DFT results

Hf2ZrS2Te2Se2 (C2/m) was studied in HSE06+D3(BJ) (remark: doubtful: it includes the strain energy of another functional's geometry), where its energy of mixing from Hf2ZrS2Se4 and Hf2ZrS2Te4 in the C2/m structure equals 2.810 meV/atom.